Task: estimate the r²SCAN+rVV10 result for RuPS (P21/c).
Answer: volume per atom 14.9 Å^3/atom

Task: estimate the DFT-r2SCAN result for Eu3Rh (Pnma).
Answer: volume per atom 30.8 Å^3/atom

Q: What does DFT-HSE06 give for Cu2HgSiSe3S (Cm)?
A: The volume per atom is 21.9 Å^3/atom.

Task: estimate the r²SCAN+rVV10 result for CsPrSe2 (R-3m).
Answer: volume per atom 34.9 Å^3/atom

Q: What does DFT-r2SCAN give for DyNi2P2 (I4/mmm)?
A: The volume per atom is 13.8 Å^3/atom.

Task: estimate the DFT-r2SCAN result for RbPrO2 (R-3m).
Answer: volume per atom 19.3 Å^3/atom

Q: What does DFT-PBEsol give for ZrTa2N (P4/nmm)?
A: The volume per atom is 15.1 Å^3/atom.

Task: estimate the r²SCAN+rVV10 result for La3BiO7 (Cmcm).
Answer: volume per atom 15.8 Å^3/atom